Mg$_3$SbH$_3$ in Pm$\bar{3}$m, no. 221 by LDA -> lowest zone-center optical phonon frequency (negative if imaginary) -401.9 cm⁻¹
NaLuO$_2$ in I4$_1$/amd, no. 141, +2.25% biaxial strain in the (001) plane, other dimensions held by PBE -> lowest zone-center optical phonon frequency (negative if imaginary) 90.58 cm⁻¹, ⟨ε$_∞$⟩ 3.651, mean long-wavelength refractive index 1.911, linear birefringence (e-ray index minus o-ray index) 0.016
Zr$_3$Ti$_3$In$_2$C$_2$ in Pmmm, no. 47 by SevenNet-l3i5 (machine-learned potential) -> lowest zone-center optical phonon frequency (negative if imaginary) 73.20 cm⁻¹
Na$_2$NiF$_6$ in Fm$\bar{3}$m, no. 225 by PET-OMat-S (machine-learned potential) -> lowest zone-center optical phonon frequency (negative if imaginary) -102.8 cm⁻¹
Mn$_2$TeSe in R$\bar{3}$m, no. 166 by PBEsol -> lowest zone-center optical phonon frequency (negative if imaginary) 79.61 cm⁻¹
BaSnZr2O6 in I-42m by MACE-MPA-0 (machine-learned potential) -> lowest zone-center optical phonon frequency (negative if imaginary) -103.5 cm⁻¹
Al$_2$CS in R3m, no. 160, -1% uniaxial strain along [1-100] by PET-OMAD-S (machine-learned potential) -> lowest zone-center optical phonon frequency (negative if imaginary) 135.1 cm⁻¹
MoWO6 in P4/mmm, +1% biaxial strain in the (001) plane by PET-OMat-S (machine-learned potential) -> lowest zone-center optical phonon frequency (negative if imaginary) -312.8 cm⁻¹
LiPbN in P4$_2$/mmc, no. 131 by PET-MAD-S 1.6 (machine-learned potential) -> lowest zone-center optical phonon frequency (negative if imaginary) -170.3 cm⁻¹
HfN in P6$_3$/mmc, no. 194 by PBEsol -> lowest zone-center optical phonon frequency (negative if imaginary) 140.2 cm⁻¹
1T-PtSe$_2$ in P$\bar{3}$m1, no. 164, -2% uniaxial strain along [1-100] by PBE+D3(BJ) -> lowest zone-center optical phonon frequency (negative if imaginary) 156.9 cm⁻¹
GeSi$_7$ in Pm, no. 6, +4.5% shear strain between [010] and [100] by PBEsol -> lowest zone-center optical phonon frequency (negative if imaginary) 76.61 cm⁻¹